Calculations on a surface Ir atom (bonded to H and 9 Ir, and to C of the adsorbate; 0.1 Å above the adsorbate-free surface's top heavy atom) beside reacted dicobalt hexacarbonyl tert-butylacetylene (split into C10H9Co2O4 (on Ir), 2 × CO (on Ir) and H (on Ir)) on bare Ir(111) surface (coverage 0.63 × 10¹⁴ cm⁻²) with RPBE ΔSCF on r2SCAN+rVV10 geometries (remark: its lab check passed, but had no case like this; other products may be lower) yield an Ir 4f7/2 core-level binding energy (CLBE, Fermi-level reference, aligned to one measured peak) of 60.56 eV and an Ir 4f7/2 chemical shift referenced to the substrate's own Ir 4f7/2 line of -0.25 eV.